AgCdCuSe₄Sn (space group I4̄) by HSE06 → theoretical direct band gap 0.593 eV